Q: What does r2SCAN+rVV10 give for a single H2O molecule on a suspended graphene membrane with one hydrogen-passivated pore (ten atoms of two fused rings removed, 8 edge sites, one H per site) (physisorbed configuration)?
A: The longest O-H bond length in the molecule is 0.966 Å, the max. atomic displacement (sheet) is 0.16 Å and the magnetic moment from the integrated net spin density is 0.00 μB.